Computed values

When the gas-phase dissociative ionization e⁻ + CoCp(C4H6) → Co(C4H6) + Cp⁺ + 2 e⁻ (ligand: butadiene) is calculated with PBE0-D3(BJ)//ωB97X-D3(BJ) (remark: not checked against measurements; the double hybrid and the other functionals disagree; a ground state's spin is unsure), the E$_{th}$ (thermochemical, 0 K) is 11.91 eV. When the gas-phase dissociative electron attachment e⁻ + BH(tBu)2 → B(tBu)2⁻ + H is calculated with ωB97M-V//ωB97X-D3(BJ) (remark: not checked against measurements; a ground state's spin is unsure), the E$_{th}$ (thermochemical, 0 K) is 4.32 eV. We ran PBE0-D3(BJ)//ωB97X-D3(BJ) on the gas-phase dissociative ionization e⁻ + Ti(OMe)4(OMe2) → Ti(OMe)4⁺ + Me2O + 2 e⁻ (remark: not checked against measurements) and found that its E$_{th}$ (thermochemical, 0 K) is 8.98 eV. We ran ωB97M-V//ωB97X-D3(BJ) on the gas-phase dissociative electron attachment e⁻ + LaEt2(NH2) → LaEt2⁻ (rearranged) + NH2 (remark: not checked against measurements) and found that its E$_{th}$ (thermochemical, 0 K) is 3.58 eV. When the gas-phase dissociative electron attachment e⁻ + BCl2(hfac) → BCl(hfac) + Cl⁻ (hfac: hexafluoroacetylacetonato) is calculated with ωB97M-V//ωB97X-D3(BJ) (remark: not checked against measurements), the E$_{th}$ (thermochemical, 0 K) is -0.98 eV. We ran ωB97M-V//ωB97X-D3(BJ) on the reaction NbCl$_5$(C$_2$H$_4$)(g) + e⁻ → NbCl$_4$(C$_2$H$_4$)(g) + Cl⁻(g) (remark: not checked against measurements) and found that its E$_{th}$ (thermochemical, 0 K) is -0.91 eV. When the gas-phase dissociative electron attachment e⁻ + SbMe2(NEt2) → SbMe(NEt2)⁻ + CH3 is calculated with PBE0-D3(BJ)//ωB97X-D3(BJ) (remark: not checked against measurements), the E$_{th}$ (thermochemical, 0 K) is 1.47 eV. We ran CCSD(T)//ωB97X-D3(BJ) on the gas-phase dissociative electron attachment e⁻ + SeCl(NEt2) → Se(NEt2)⁻ + Cl (remark: not checked against measurements) and found that its E$_{th}$ (thermochemical, 0 K) is 0.97 eV.